r2SCAN+rVV10 run on InKTe2 [No. 140], neutral Te-on-In antisite (TeIn), 32-atom simulation cell finished: net magnetic moment of the simulation cell (spin only) = 1 μ_B, max. atomic spin moment m_s = 0.318 μ_B
r²SCAN run on T′-lanthanum copper oxide, substitutional Ca impurity at the Cu site (CaCu), site fraction 1/5 finished: lattice parameter along the a axis = 4.052 angstrom, lattice parameter c = 12.46 angstrom, average nearest-neighbor distance at the 4-coordinate dopant site = 2.238 angstrom, relative change in volume per atom = 1.740 %
HSE06 run on InAg2, (101)-oriented slab, thickness ≈ 8 Å, indexed as {610} in the underlying cubic cell, Bi substituted for the outermost In finished: calculated E_g = 0.0 eV
PBEsol run on IrY4Te3 [No. 65], substitutional La impurity at the Y site (LaY) (next to 2 Ir and 4 Te), site fraction 1/16 finished: average DOS within approximately ±0.4 eV of the Fermi level = 0.606 states/eV per atom
HSE06 run on Pt6Co5W(010) slab [No. 65], 17.0 Å thin film finished: calculated E_g = 0.0 eV
HSE06+D3 run on SiBiTe3 [No. 162], 2D sheet, N = 2 layers finished: ionisation energy = 5.5 eV
r²SCAN run on Sc6Se2S3 [No. 12] finished: average DOS within approximately ±0.4 eV of the Fermi level = 0.517 states/eV per atom
PBEsol run on Cu2C3S3 [No. 2], substitutional Ge impurity at the C site (GeC) (site 3 of 3), site fraction 1/12 (remark: doubtful: the average over energy may be far from the value at the Fermi level itself, and can even change the other way) finished: average DOS within approximately ±0.4 eV of the Fermi level = 0.222 states/eV per atom
MS-PBEl run on AlGa7P7As [No. 8], substitutional Sb impurity at the P site (SbP) (site 1 of 7), site fraction 1/14 (remark: doubtful: it includes the strain energy of another functional's geometry) finished: substitution energy E_sub = 1.1 eV
PBEsol run on NiCo2Fe [No. 156] (remark: doubtful) finished: B_0 = 225 GPa
PET-OMat-S+D3(BJ) (machine-learned potential) run on In3BiS6 [No. 11] finished: B_0 = 40 GPa
HSE06 run on BiIrTh(110) slab [No. 216], 4.8 Å thin film finished: calculated minimum direct band gap = 0.731 eV
r²SCAN run on Fe3O4 [I41/amd], In substituting for Fe (6-fold site), 1 in 12 finished: lattice parameter along the a axis = 6.016 angstrom, lattice parameter c = 8.512 angstrom, average nearest-neighbor distance at the 6-coordinate dopant site = 2.145 angstrom, relative change in volume per atom = 2.096 %
HISS run on Zn3MgSe3Te [No. 156] finished: calculated E_g = 1.9 eV
PBEsol run on Zr3Ge2 [P4/mbm] finished: formation enthalpy = -0.9 eV atom⁻¹
MACE-MPA-0 (machine-learned potential) run on AlTi4(100) slab [No. 74], 8.8 Å thin film finished: E_surf = 1.7 J/m²